Task: estimate the rev-vdW-DF2 result for neutral interstitial Na in Bi2RuNaO6 (#146) (30-atom cell).
Answer: density of states within about 0.4 eV of the Fermi energy 0.490 states/eV per atom